Calculated properties

Q: What does GGA-PBEsol give for a Mg_Co center (site 1 of 2) in Ca3Co2O6 (R-3c) (1/8 substitution)?
A: The substitution energy is -3.92 eV.